Compound & Space group & Theory & Average high-frequency dielectric constant & Zero-frequency electronic refractive index (directional average) \\
\hline
AgGaBr$_{4}$ & C2, No. 5 & r2SCAN+D4 & 3.379 & 1.838 \\